Compound, Symmetry, Case, Theory, Remark, Result
Ag4K2S3, C2/m, "Sr dopant on an Ag site, Wyckoff 4i, at 0.48 0 0.87 in direct coordinates", HSE, -, (+1/0) thermodynamic transition level above the valence band edge 0.86 eV; (+1/0) thermodynamic transition level below the conduction band edge 0.02 eV
ordered Ge0.1875Si0.8125, P1, H interstitial defect, r2SCAN with HSE06 band edges, -, (+1/-1) thermodynamic transition level above the valence band edge 0.68 eV; (+1/-1) thermodynamic transition level below the conduction band edge 0.42 eV
alpha-quartz silicon(IV) oxide, -, complex formed by an As dopant on a Si site and a C dopant on an O site, PBE0, As_Si–C_O(-3) has rearranged away from the named sites; the host may rearrange around As_Si–C_O(-3); As_Si–C_O(-3) may not be converged; As_Si–C_O can rearrange into a lower defect, (-1/-3) thermodynamic transition level above the valence band edge 7.35 eV
Zn2GeSiP4, I-4, C on P's site, r2SCAN with HSE06 band edges, -, (0/-1) thermodynamic transition level above the valence band edge 0.04 eV; (0/-1) thermodynamic transition level below the conduction band edge 1.85 eV
Ga3AlP4, I-42m, "P on Ga's site, site 2a at 0 0 0", HSE, -, (+2/+1) thermodynamic transition level above the valence band edge 1.15 eV; (+2/+1) thermodynamic transition level below the conduction band edge 1.14 eV; (+1/0) thermodynamic transition level above the valence band edge 1.32 eV; (+1/0) thermodynamic transition level below the conduction band edge 0.97 eV; (0/-1) thermodynamic transition level above the valence band edge 2.12 eV; (0/-1) thermodynamic transition level below the conduction band edge 0.16 eV
Lu2Sn2O7 (lutetium stannate), Fd-3m, native Sn interstitial, HSE, further charges may be stable, (+4/+2) thermodynamic transition level above the valence band edge 2.46 eV; (+4/+2) thermodynamic transition level below the conduction band edge 1.96 eV; (+2/+1) thermodynamic transition level above the valence band edge 3.84 eV; (+2/+1) thermodynamic transition level below the conduction band edge 0.58 eV; (+1/0) thermodynamic transition level above the valence band edge 4.20 eV; (+1/0) thermodynamic transition level below the conduction band edge 0.22 eV
4H-carborundum, -, complex formed by a Ga dopant on a Si site and a vanadium dopant on a Si site, r²SCAN, -, (0/-1) thermodynamic transition level above the valence band edge 1.47 eV; (-1/-2) thermodynamic transition level above the valence band edge 2.37 eV
LaLuO3 (lanthanum lutetium oxide), Pnma, native Lu interstitial, HSE, -, (+3/+2) thermodynamic transition level above the valence band edge 4.52 eV; (+3/+2) thermodynamic transition level below the conduction band edge 1.84 eV; (+2/+1) thermodynamic transition level above the valence band edge 4.87 eV; (+2/+1) thermodynamic transition level below the conduction band edge 1.49 eV; (+1/0) thermodynamic transition level above the valence band edge 5.08 eV; (+1/0) thermodynamic transition level below the conduction band edge 1.28 eV
In2Se3, Imm2, Se on In's site, DD-RSH-CAM, -, (+1/0) thermodynamic transition level above the valence band edge 0.30 eV; (+1/0) thermodynamic transition level below the conduction band edge 1.15 eV; (0/-1) thermodynamic transition level above the valence band edge 0.53 eV; (0/-1) thermodynamic transition level below the conduction band edge 0.92 eV
CdHgSeTe, R3m, Li dopant on a Cd site, r2SCAN+rVV10 with HSE06 band edges, -, (0/-1) thermodynamic transition level above the valence band edge 0.03 eV; (0/-1) thermodynamic transition level below the conduction band edge 0.38 eV
cubic yttrium(III) oxide, Ia-3, Zn dopant on an Y site, r²SCAN, the host may rearrange around Zn_Y(+1), (+1/0) thermodynamic transition level above the valence band edge 0.18 eV
ZrMo2O8 (zirconium(IV) molybdate), C2/m, Al dopant on a Zr site, HSE, -, (+3/+2) thermodynamic transition level above the valence band edge 1.12 eV; (+3/+2) thermodynamic transition level below the conduction band edge 3.31 eV; (+2/-1) thermodynamic transition level above the valence band edge 1.26 eV; (+2/-1) thermodynamic transition level below the conduction band edge 3.17 eV
TiSnO3, P21/m, "O vacancy, site 2e at 0.81 0.25 0.33", r2SCAN+rVV10 with HSE06 band edges, -, (-1/-2) thermodynamic transition level above the valence band edge 2.83 eV; (-1/-2) thermodynamic transition level below the conduction band edge 0.26 eV
CaV2O6 (calcium metavanadate), C2/m, Li dopant on a Ca site, r2SCAN with HSE06 band edges, further charges may be stable, (0/-1) thermodynamic transition level above the valence band edge 1.06 eV; (0/-1) thermodynamic transition level below the conduction band edge 3.45 eV
BrCuO2Sr2, R-3m, Li dopant on a Sr site, r2SCAN with HSE06 band edges, -, (0/-1) thermodynamic transition level above the valence band edge 1.39 eV; (0/-1) thermodynamic transition level below the conduction band edge 2.80 eV
ScVO2(SeO3)2, P21/c, interstitial V, DD-RSH-CAM, -, (+4/+2) thermodynamic transition level above the valence band edge 1.07 eV; (+4/+2) thermodynamic transition level below the conduction band edge 4.68 eV; (+2/-1) thermodynamic transition level above the valence band edge 3.30 eV; (+2/-1) thermodynamic transition level below the conduction band edge 2.45 eV
MgTe3Zn2, Cc, "Te vacancy, Wyck. 4a, frac. coords. 0.37 0.24 0.63", r2SCAN+rVV10 with HSE06 band edges, further charges may be stable, (+2/0) thermodynamic transition level above the valence band edge 1.14 eV; (+2/0) thermodynamic transition level below the conduction band edge 1.45 eV
AlB6O18ScSr6, R-3, Li dopant on a Sr site, DD-RSH-CAM, further charges may be stable, (0/-1) thermodynamic transition level above the valence band edge 2.39 eV; (0/-1) thermodynamic transition level below the conduction band edge 6.66 eV
DyOF, R-3m, interstitial Dy, r2SCAN with HSE06 band edges, 4f levels left out, (0/-1) thermodynamic transition level above the valence band edge 5.83 eV; (0/-1) thermodynamic transition level below the conduction band edge 0.83 eV
AlIn2N3, Cmc2_1, Mg dopant on an Al site, HSE, further charges may be stable, (0/-1) thermodynamic transition level above the valence band edge 0.47 eV; (0/-1) thermodynamic transition level below the conduction band edge 1.59 eV
defect chalcopyrite zinc gallium sulfide, -, S on the Zn site, HSE, -, (+1/0) thermodynamic transition level above the valence band edge 0.74 eV; (+1/0) thermodynamic transition level below the conduction band edge 2.80 eV; (0/-2) thermodynamic transition level above the valence band edge 2.21 eV; (0/-2) thermodynamic transition level below the conduction band edge 1.33 eV
diamond cubic elemental silicon, -, complex formed by a substitutional Bi atom and a substitutional Bi atom, HSE, -, (+2/+1) thermodynamic transition level above the valence band edge 0.80 eV; (+2/+1) thermodynamic transition level below the conduction band edge 0.35 eV; (+1/0) thermodynamic transition level above the valence band edge 0.82 eV; (+1/0) thermodynamic transition level below the conduction band edge 0.32 eV
La2MgTiO6, P21/c, Mg vacancy, DD-RSH-CAM, -, (+2/-2) thermodynamic transition level above the valence band edge 1.78 eV; (+2/-2) thermodynamic transition level below the conduction band edge 4.46 eV
Ba2OTe, P4/nmm, Te on the O site, r2SCAN+rVV10 with HSE06 band edges, further charges may be stable, (+2/0) thermodynamic transition level above the valence band edge 1.18 eV; (+2/0) thermodynamic transition level below the conduction band edge 1.42 eV